DFT results

PBEsol on HSE06 geometries gives Ti-site Cu in anatase TiO2 (charge +2, spin 5/2, about Cs symmetry, nucleus: Cu with 6 O at 1.93 to 2.01 Å, part of the defect and with the most spin) (remark: transition-metal guests' couplings missed their lab check; a lower, rearranged state exists; the orbital term is left out, and may be large) a dipolar ⁶³Cu hyperfine coupling A_dip (A∥ = A_iso + 2A_dip) of -1.15 MHz. hybrid DFT (HSE06) gives Cu at an interstitial site in α-quartz SiO2 [P3221] (charge 0, spin 1/2, about C2 symmetry, nucleus: Cu with 2 O at 2.15 to 2.16 Å and 1 Si at 2.33 Å, part of the defect and with the most spin) (remark: transition-metal guests' couplings missed their lab check; this charge is never the stable one; the orbital term is left out, and may be large) a dipolar ⁶³Cu hyperfine coupling A_dip (A∥ = A_iso + 2A_dip) of 26.3 MHz.